B2S3 [Cc]
functional: r2SCAN meta-GGA
d_NN(B–S): 1.85 angstrom

ScCd2Sn [P4/mmm]
functional: r2SCAN meta-GGA
nearest-neighbour Cd–Cd distance: 3.05 angstrom
d_NN(Sc–Sn): 3.05 angstrom

HfZr3Cu2 [P4mm]
functional: r2SCAN meta-GGA
d_NN(Hf–Cu): 2.79 angstrom
d_NN(Zr–Cu): 2.84 angstrom

K2Fe2SeS3 [P1]
functional: r2SCAN+rVV10
d_NN(Fe–S): 2.22 angstrom
d_NN(Fe–Se): 2.35 angstrom
d_NN(K–S): 3.24 angstrom

Ni20Sn3B6 [Fm-3m]
functional: r2SCAN meta-GGA
d_NN(Ni–B): 2.07 angstrom
d_NN(Ni–Sn): 2.48 angstrom

Tl2Tb2HfSe6 [C2/m]
functional: r2SCAN+rVV10
d_NN(Hf–Se): 2.69 angstrom
d_NN(Tb–Se): 2.85 angstrom
d_NN(Tl–Se): 3.23 angstrom

CaW2O6 [C2/m]
functional: r2SCAN+U
d_NN(W–O): 1.89 angstrom
d_NN(Ca–O): 2.37 angstrom

Ba2CaNbO6 [Fm-3m]
functional: r2SCAN meta-GGA
d_NN(Nb–O): 1.98 angstrom
d_NN(Ca–O): 2.27 angstrom
d_NN(Ba–O): 3.01 angstrom

ScHfZrAl [Pmmm]
functional: r2SCAN meta-GGA
d_NN(Hf–Al): 3.08 angstrom
d_NN(Sc–Zr): 3.08 angstrom

ZrFe3Si2 [C2/m]
functional: r2SCAN meta-GGA
d_NN(Fe–Si): 2.24 angstrom
nearest-neighbour Fe–Fe distance: 2.42 angstrom
d_NN(Zr–Si): 2.82 angstrom

C6H10N6O4 [P-1]
functional: r2SCAN+rVV10
d_NN(H–N): 1.01 angstrom
d_NN(H–O): 1.05 angstrom
d_NN(C–H): 1.09 angstrom
d_NN(C–O): 1.22 angstrom
d_NN(C–N): 1.32 angstrom

Co3Ni [P63/mmc]
functional: r2SCAN meta-GGA
nearest-neighbour Co–Co distance: 2.45 angstrom
d_NN(Co–Ni): 2.47 angstrom

Cu4NiS4 [I-42m]
functional: r2SCAN meta-GGA
d_NN(Ni–S): 2.26 angstrom
d_NN(Cu–S): 2.28 angstrom

HfTa5Nb4 [P4/mmm]
functional: r2SCAN meta-GGA
d_NN(Ta–Nb): 2.81 angstrom
d_NN(Hf–Ta): 3.01 angstrom

SrPd4Pt [Cmmm]
functional: r2SCAN meta-GGA
d_NN(Pd–Pt): 2.68 angstrom
d_NN(Sr–Pd): 3.12 angstrom

Cs4SrSn3Se9 [R3]
functional: r2SCAN+rVV10
d_NN(Sn–Se): 2.49 angstrom
d_NN(Sr–Se): 3.10 angstrom
d_NN(Cs–Se): 3.67 angstrom